DFT results

- Sn2Si3GeN8 [Pm]: optB86b-vdW (remark: doubtful: it includes the strain energy of another functional's geometry) energy of mixing from SnGe2N4 and SnSi2N4 in the Pm structure -13.84 meV/atom